Calculated properties

When the reaction CH3CH2OH* → CH3CHOH* + H* on Ir(111) precovered with 2.5 Me-amd per nm² (1.61 nm² cell, Me-amd: N,N'-dimethylacetamidinate) is calculated with rev-vdW-DF2 (remark: not checked against measurements), the reaction energy with each species adsorbed separately is 0.00 eV.
We ran optB88-vdW//rev-vdW-DF2 on the reaction CH4* → CH3* + H* on Rh(100) (remark: not checked against measurements) and found that its reaction energy with each species adsorbed separately is 0.00 eV.
When the surface reaction CH3CHCH_ads → CH3CCH_ads + H_ads on RuAl(110), Al/Ru termination is calculated with r2SCAN+rVV10//rev-vdW-DF2 (remark: not checked against measurements; the slab's lower magnetic state isn't used), the reaction energy with each species adsorbed separately is -0.94 eV.
When the reaction CoH* → Co* + H* on Co/Si-terminated CoSi2(110) is calculated with optB88-vdW//rev-vdW-DF2 (remark: this method puts whole depositions too far uphill), the reaction energy with each species adsorbed separately is -0.14 eV.